First-principles data

Mn$_2$MgLiO$_4$ (C2/c, #15) was studied in PBE+U, where its calculated density equals 4.19 g/cm^3.

Within r2SCAN, VBa$_2$H$_6$ (Fm$\bar{3}$m, #225) is found to have a V/N of 14.8 Å3/atom.

Within PBEsol+DMFT at 600 K, TaRuNa$_2$O$_6$ (P2$_1$/c, #14) (double counting: following, kelvin: 600) is found to have a DMFT magnetic-ion character of the band-edge states (lesser of the two edge values, 0 if there is no gap or a broad band defines it) of 49 %.

Within HSE06, chalcopyrite-type copper iron diselenide is found to have a calculated band gap of 1.46 eV.

GaZnLa (P6$_3$/mmc, #194) was studied in r2SCAN, where its calculated density equals 6.47 g/cm^3, its energy above the convex hull of competing phases equals 24 meV atom⁻¹, its cohesive energy (E$_{coh}$) equals 3.35 eV atom⁻¹ and its N(E$_F$) equals 0.39 per eV per atom.

titanium(II) fluoride (TiF$_2$) (Fm$\bar{3}$m, #225) was studied in r2SCAN+U, where its calculated band gap equals 2.06 eV.

Within the RPA on formation and cohesion (on r2SCAN's orbitals), VNaN$_2$ (Pna2$_1$, #33) is found to have a random-phase-approximation (RPA) formation energy of -0.65 eV atom⁻¹.

Co$_8$Y$_3$ (Im$\bar{3}$m, #229) was studied in r2SCAN, where its V/N equals 15.3 Å3/atom.

Within r2SCAN+U, Mg2Co3O8 (P-1) is found to have a net magnetization of 0.00 Bohr magnetons per atom.

FeMn$_2$CrP$_4$ (Cc, #9) was studied in r2SCAN, where its maximum atomic magnetic moment μ$_{max}$ equals 2.19 Bohr magnetons, its saturation magnetisation μ_0M_s equals 0.76 T, its modulus of the electron spin polarization P(E$_F$) equals 30 % and its energy by which FM order is favored over the best competing order equals 38 meV per magnetic atom.

Within r2SCAN, Eu$_2$BN$_2$I (R$\bar{3}$m, #166) is found to have a calculated density of 5.83 g/cm^3, an energy above the convex hull of competing phases of -28 meV atom⁻¹ and a cohesive energy (E$_{coh}$) of 5.03 eV atom⁻¹. When Eu2BN2I (monoclinic) is measured, the density is 5.57 g/cm³ (X-ray density from lattice parameters).

Zn2FeScO5 (P63/mmc) was studied in r2SCAN+U, where its net magnetization equals 0.00 Bohr magnetons per atom.